At the LDA level, the (010) surface of Rb2HOBr (P21/m) (11.0 Å film) shows an electron affinity (EA) of 1.95 eV.
At the HSEsol level, a (001)-oriented Sr2Rh3Sb4 surface (Fmmm) (19.9 Å slab) shows an E_vac − EF of 3.66 eV.
At the BLYP level, neutral Y_Zn in Y2FeZnC (P4/mmm) (30-site supercell) shows a mean density of states in a window of roughly ±0.4 eV centred on EF of 0.637 states/eV per atom and a maximum site-projected spin moment of 0.001 μ_B.
At the r2SCAN+SOC level, a (010)-oriented IrRhAl4 surface (C2/m) (5.4 Å slab) (remark: doubtful) shows a mean density of states in a window of roughly ±0.2 eV centred on EF of 0.589 states/eV per atom.
At the PET-OMat-S (machine-learned potential) level, V4InGaC2 (P-6m2) shows an average volume per atom of 12.7 Å³ per atom.
At the r²SCAN level, Sr6In2NF (Fm-3m) (remark: doubtful) shows a mean density of states in a window of roughly ±0.4 eV centred on EF of 0.613 states/eV per atom.
According to MS1, a (11-20)-oriented film of ScVB4 (about 8 Å thick, with titanium in place of the outermost scandium) has an E_vac − EF of 4.98 eV.
At the r2SCAN+D3(BJ) level, a (010)-oriented copper(III) oxide surface (Fdd2) (8.9 Å slab) shows a surface energy of 1.62 J/m2.
According to PET-OMat-S (machine-learned potential), As_Si (next to 4 C) in disilicon carbide (I-4m2) (1/20 substitution) has a substitution energy E_sub of 2.82 eV.
According to r2SCAN+D3(BJ)+SOC, the (0001) surface of Mg2YAs2 (P-3m1) (13.7 Å film) has a calculated Eg of 0.00 eV.
According to r²SCAN, neutral H_i in KNiAu3C6N6 (P312) (34-site supercell) (remark: doubtful: the moment doesn't fit the electron count, so bands are partly filled on this k-mesh) has a calculated max. energy gap near EF of 1.024 eV and a calculated E_LUMO − E_HOMO of 0.000 eV.
According to PBEsol, a (100) film of Y2HfGa2 (about 14 Å thick (on the ordered crystal's own axes), with Pb for the outermost Ga) has an avg. NN distance rNN of 2.830 Å, a thickness between the outermost atoms of 13.61 Å and a nearest-neighbour distance from a substitution site to the rest of the slab of 2.899 Å.
According to PBEsol, FePd8 (I4/mmm) has a bulk modulus of 203 GPa.
According to r²SCAN, Hf3TiBr10I2 (Cm) (remark: doubtful: it includes the strain energy of another functional's geometry) has a formation energy per atom of -1.59 eV atom⁻¹.
According to PBEsol, Zn_Cu in RbK3Cu2As2 (Pm) (1/8 substitution) (remark: doubtful) has a substitution energy E_sub of 0.35 eV.
At the v2-sregTM level, the (001) surface of VNbO4 (P2/c) (10.0 Å film) shows an electron affinity (EA) of 4.51 eV.